DFT results

[DFT-PBEsol] tetragonal AlPt3 [P4/mbm], Ta atom occupying a Pt lattice site (TaPt) (site 3 of 3), substituted fraction x = 1/24: average DOS within approximately ±0.4 eV of the Fermi level = 0.421 states/eV per atom